r²SCAN run on V5Cr4 (space group I4/mmm), (100) surface, 8.7 Å film finished: density of states within about 0.2 eV of the Fermi level = 1.130 states/eV per atom
HSE run on trigonal ScCo₂ZnGe₂ (112̄0) (space group P3̄m1), slab thickness = 7.9 Å finished: density of states within about 0.2 eV of the Fermi level = 0.441 states/eV per atom